Computed values

| compound | space group | method | remark | result |
|---|---|---|---|---|
| La6CoHg2 | Amm2, no. 38 | r2SCAN, for the best-conducting or the mean polarisation | above a zero of ε1 at 0.30 eV that is too damped to count | lowest plasmon energy (best-conducting or mean polarization) 10.19 eV |
| Cs2TeOF4 | Cmcm, no. 63 | HSE06 | - | calculated electronic band gap 6.7 eV |